First-principles data

a free-standing (001) film of 2 cation layers cut from polar orthorhombic (Pca21) HfO2, polar axis c, with 1 × (OH⁻ added on the positive face and H⁺ added on the negative face) per 26 Å² cell / r2SCAN on r2SCAN+rVV10 geometries (remark: not checked against measurements; it may have no barrier to the lower form; only metastable) / specific surface energy (mean of both faces, relative to the crystal and free H2O at 0 K) 1.2 J/m^2 / total energy referenced to the bulk monoclinic (P21/c) crystal and isolated H2O molecules at T = 0 K 1076.2 meV per cation